Computed values

crystal  space group  system  functional  remark  result  measured
BeHgTe3Zn  Imm2  -  DFT-HSE06  -  theoretical lowest direct bandgap 1.633 eV  -
ordered Ba0.2Ca0.8O  C2/m  -  PET-OMAD-S (machine-learned potential)  -  softest optical mode frequency at q = 0 (negative if unstable) 82.33 cm-1; isotropic average of the lattice thermal conductivity tensor at 300 K 2.223 W m-1 K-1; mean κ_lat of the monoisotopic crystal at T = 300 K 2.229 W m-1 K-1  -
Co3Fe5  R32  -  DFT-PBEsol  -  softest optical mode frequency at q = 0 (negative if unstable) 141.5 cm-1  -
KNa2Au3Sb2  R-3m  -  PET-OMAD-S (machine-learned potential)  -  mean atomic volume 26 Å³/atom  -
CPSb2Zr4  P-3m1  -  OFR2  -  formation energy per atom -1.0 eV atom⁻¹  -
CaP2  P21/m  -  DFT-PBEsol  -  formation energy per atom -0.8 eV atom⁻¹  -
ramsdellite TiO2  Pnma  -  PBEsol+U  -  theoretical lowest direct bandgap 2.958 eV  TiO2 (anatase, I41/amd): smallest direct gap = 3.5 eV
S3Se3SnTi2  P3m1  -  HSE06+D3(BJ)  doubtful: it includes the strain energy of another functional's geometry  formation energy per atom -1.1 eV atom⁻¹  -
Fe2MnRh3Zr6  Cmmm  -  DFT-r2SCAN  -  formation energy per atom -0.5 eV atom⁻¹  -
Cd5Hg3S8  P3m1  -  Stillinger-Weber (force field)  -  second-order elastic constant C44 30.92 GPa; Poisson's ratio from the Hill-averaged bulk and shear moduli 0.272; longitudinal wave velocity of the polycrystalline aggregate 4.304 km/s; polycrystalline transverse sound velocity 2.409 km/s; elastic-constant Debye temperature TD 273.2 K  -
diamond (carbon)  -  +1.2% isotropic strain within the (110) plane  HSE06+BSE  -  589 nm refractive index with excitonic contributions included 2.529  unstrained C (diamond, Fd-3m): refractive index = 2.42 (average index)
α-AuTi  -  +3.38% [110]/[001] shear strain  vdW-DF3-opt2  without LO-TO splitting  ω_max(Γ) 289 cm-1  -